Calculations on ZnO [P6$_3$mc, #186] (wurtzite structure, in compression along [10-10], other stresses relaxed) with r²SCAN yield an E$_{strain}$ at 12% compressive strain of 56.1 meV/atom, an E$_{strain}$ at 14% compressive strain of 73.8 meV/atom, an E$_{strain}$ at 16% compressive strain of 92.0 meV/atom and an E$_{strain}$ at 18% compressive strain of 109.1 meV/atom. With r²SCAN, we obtain for an ordered alloy with Mo on 1 of 16 Cu sites in Cu [Fm$\bar{3}$m, #225] (neutral Cu15Mo cell of symmetry Im-3m, in tension along [110], other stresses relaxed) (remark: run without spin, though a magnetic state lies lower at the highest stress) an E$_{strain}$ at tensile strain ε = 8.1% of 19.5 meV/atom, an E$_{strain}$ at tensile strain ε = 8.8% of 21.3 meV/atom and an E$_{strain}$ at tensile strain ε = 10% of 24.6 meV/atom. Calculations on SiO$_2$ [P4$_1$2$_1$2, #92] (α-cristobalite structure, in tension along [100], other stresses relaxed) with r²SCAN yield an E$_{strain}$ at tensile strain ε = 8.8% of 19.0 meV/atom, an E$_{strain}$ at tensile strain ε = 9.1% of 20.6 meV/atom, an E$_{strain}$ at tensile strain ε = 9.4% of 22.5 meV/atom, an E$_{strain}$ at tensile strain ε = 10% of 26.6 meV/atom, an E$_{strain}$ at tensile strain ε = 12.5% of 48.3 meV/atom and an E$_{strain}$ at tensile strain ε = 15% of 78.4 meV/atom. With r²SCAN, we obtain for GeTe [R3m, #160] (polar rhombohedral structure, in tension along [2-1-13], other stresses relaxed) an E$_{strain}$ at tensile strain ε = 1% of 0.3 meV/atom, an E$_{strain}$ at tensile strain ε = 2.5% of 1.5 meV/atom, an E$_{strain}$ at tensile strain ε = 5% of 5.0 meV/atom, an E$_{strain}$ at tensile strain ε = 7.5% of 9.8 meV/atom, an E$_{strain}$ at tensile strain ε = 8.8% of 12.5 meV/atom and an E$_{strain}$ at tensile strain ε = 9.4% of 13.9 meV/atom.